DFT results

pyrite-type palladium pernitride; GGA-PBEsol; lowest optical phonon at the zone centre (negative if imaginary) 169.6 cm⁻¹
Ti₂RhPtAl₂ (space group P6̄m2, hexagonal); r2SCAN meta-GGA; volume 14.9 Å³/atom
TaV₂W₃ (space group Amm2, orthorhombic); DFT-LDA (remark: doubtful: it includes the strain energy of another functional's geometry); formation energy -0.04 eV/atom
MgSnAsSb (space group R3m, rhombohedral); HSE06 hybrid DFT; electron effective mass 0.06 m_e
In₂AlGaTe₄ (space group I4̄2m, tetragonal); GGA-PBEsol (remark: without LO-TO splitting); highest zone-center phonon 303 cm-1
Mg3Zn3S2Se4 (space group Cm); r2SCAN meta-GGA; electron effective mass 0.19 m_e
HfRe (space group Pm3̄m, cubic); r2SCAN meta-GGA; electron-phonon coupling constant λ 0.324; electrons' mean free path at 300 K 13.24 nm
B2AsSb (space group P-4m2), -1.5% uniaxial strain along [001]; PBEsol+D3; energy relative to the unstrained cell 2.139 meV/atom; uniaxial stress, positive in tension -2.894 GPa
Zr₃Si₄C₇ (space group R3m, rhombohedral); r2SCAN meta-GGA; hole mass (harmonic mean over directions) 1.688 m_e
Sn₅C₂Si₃ (space group R3m, rhombohedral); GGA-PBEsol; volume 22.2 Å³/atom
KC (space group Immm, orthorhombic); DD-r2SCANH; computed band gap 6.53 eV
Au₂Ni₂SnSb (space group I4mm, tetragonal); GGA-PBEsol; formation energy -0.12 eV/atom